DFT results

Ag12In3Au (space group Fmm2) by DFT-HSE06 → energy of formation -0.07 eV per atom